[r²SCAN+rVV10] single Ru adatom on β-Si3N4(0001) with 6.0 Si-H and 6.0 NH per nm², reactive adsorption included (remark: this method missed its lab check; it reacts with the surface, and a lower structure may well be missing): energy gain on adsorption of an isolated atom, E(slab) + E(free atom) − E(adatom/slab) = 2.51 eV
[r2SCAN] beta-Ga2O3 [C2/m], point defect Li(Ga), 4i Wyckoff site, 4 O neighbours, mean distance 1.85 Å (remark: the spin is unsure; this charge state isn't settled): Li site-projected magnetic moment inside the PAW augmentation sphere, defect charge 0 = -0.01 μB
[HISS] interstitial-type H defect near the boundary of non-crystalline HfO2 on non-crystalline In2O3, 3.0 Å from interface 2 in a-HfO2, bonded to 1 O for q = +1 and to 3 Hf for q = -1, EF at the VBM of a-In2O3, relative to H2 molecules (remark: one site in one model; not checked against measurements): ΔEf, charge state +1 = -3.26 eV
[RPBE ΔSCF on r²SCAN+rVV10 geometries] bare W(110) slab, C atom (in C6H17N3Si; bonded to 3 H and N; C-N 1.45 Å) of reacted SiH(NMe2)3 (split into C6H18N3Si (on W) and H (on W)), surface concentration Γ = 0.88 nm⁻² (remark: not checked against measurements; other products may be lower; the hole is probably overscreened in this small cell): C 1s core-level shift relative to C bonded to 3 H and N in gas-phase SiH(NMe2)3, with the work function of the adsorbate-free surface added = -0.74 eV
[r²SCAN+rVV10//rev-vdW-DF2] cyclo-CCCH(O)CHCHCH adsorption structure on Ir(211) (remark: the same calculation in rev-vdW-DF2 missed its lab check): formation energy taking H2O(g), CH4(g) and H2(g) as reference states = 6.56 eV
[rev-vdW-DF2] reaction Ti(N(CH3)2)2Cl2* + H* → Ti(N(CH3)2)Cl2* + HN(CH3)2* on Al-terminated γ-TiAl(110): dTS(Ti-N), breaking bond = 3.79 Å, dTS(N-H), forming bond = 1.50 Å, ν‡ (magnitude of the imaginary frequency, fixed slab) = 1280 1/cm, Bader charge on the adsorbate in the transition state (net) = -1.63 e, ZPE correction to the forward barrier = -0.13 eV
[binary-encounter-Bethe (BEB) theory on Hartree-Fock orbitals with an ωB97M-V threshold] gaseous CoCl3, name: cobalt trichloride (remark: not checked against measurements; Hartree-Fock's electronic state may differ from DFT's): Maxwell-averaged electron ionisation rate coefficient ⟨σv⟩ at Te = 2 eV = 1.2e-16 m³/s, Maxwell-averaged electron ionisation rate coefficient ⟨σv⟩ at Te = 3 eV = 1.4e-15 m³/s, Maxwell-averaged electron ionisation rate coefficient ⟨σv⟩ at Te = 5 eV = 1.2e-14 m³/s, Maxwell-averaged electron ionisation rate coefficient ⟨σv⟩ at Te = 10 eV = 7.1e-14 m³/s
[r2SCAN] a-Ga-Zn-O (cation ratio Ga:Zn = 2:1), Ga atom (neighbours O at 1.83, 1.91, 1.92, 1.99 and 2.16 Å; nearest metal Ga at 2.84 Å; 4.91 Å from the defect) at an O vacancy (charge +1; the missing O was bonded to 2 Ga and 1 Zn; nearest metals Ga at 1.4 Å, Ga at 1.8 Å, Zn at 2.6 Å, Ga at 3.5 Å and Zn at 3.6 Å) (remark: a learned potential made the glass; this form is never the stable one in HSE06): s-projected atomic spin population (PAW sphere) = 0.001 electrons, spin-up minus spin-down p occupancy of the atom's PAW sphere = 0.001 electrons, on-site d spin population (PAW sphere) = 0.001 electrons